Simulation summary

1. tetragonal In₄AsSb₃ in I4̄2m, neutral Sb-on-As antisite, 32-atom simulation cell: PBE0 theoretical largest spacing between adjacent energy levels near the Fermi level 0.833 eV, theoretical highest occupied to lowest unoccupied eigenvalue gap 0.833 eV
2. orthorhombic FeAgF₄ in Cmcm: HSE12s (remark: not the ground state) theoretical largest spacing between adjacent energy levels near the Fermi level 4.113 eV, theoretical highest occupied to lowest unoccupied eigenvalue gap 4.113 eV, maximum local spin moment 4.339 μ_B